First-principles data

| crystal | case | functional | remark | result |
|---|---|---|---|---|
| interstitial O in amorphous In-Zn oxide (In:Zn = 1:3) | at a site where it rests at charge 0 as a peroxide ion, with O bonded to Zn at 1.99 Å, In at 2.20 Å, In at 2.52 Å, and O bonded to Zn at 1.95 Å, In at 2.14 Å | HSE06 (relaxed in HSE06) | a learned potential made the glass; not checked against measurements, and a related check on crystals missed; one site in one model | (0/1-) CTL below the CBM 0.17 eV; (1-/2-) CTL below the CBM 0.67 eV; (0/2-) CTL above the VBM 1.76 eV; (0/1-) CTL above the VBM 2.01 eV; (1-/2-) CTL above the VBM 1.51 eV |
| N on O's site in amorphous In-Ga oxide (In:Ga = 1:5) | at an O site originally bonded to Ga at 1.87 Å, Ga at 1.94 Å, In at 2.16 Å | DD-PBE0 | a learned potential made the glass; not checked against measurements, and a related check on crystals missed; a single hole may be bound too weakly; one site in one model; includes a lasting rearrangement of the glass | (1+/0) CTL below the CBM 1.72 eV; (1+/0) CTL above the VBM 2.60 eV |
| a-In-Ga-O (In:Ga = 3:1) containing an O_i defect | at a site where it rests at charge 0 as a peroxide ion, with O bonded to Ga at 1.90 Å, In at 2.24 Å, In at 2.45 Å, and O bonded to In at 2.18 Å, In at 2.28 Å | HISS | a learned potential made the glass; not checked against measurements, and a related check on crystals missed; a single hole may be bound too weakly; one site in one model | (0/1-) CTL below the CBM 0.18 eV; (1-/2-) CTL below the CBM 1.65 eV; (0/1-) CTL above the VBM 3.03 eV; (1-/2-) CTL above the VBM 1.56 eV |
| a-Ga-Zn-O (Ga:Zn = 1:5) containing an H_i defect | 150-atom sample no. 5 | DD-PBE0 | a learned potential made the glass; not checked against measurements | (+1/-1) transition level below the conduction band minimum (most stable site for each charge state, hydride only for charge -1) -0.21 eV; thermodynamic (+1/-1) level measured downwards from the conduction band minimum, with the site optimized separately for each charge state 0.00 eV |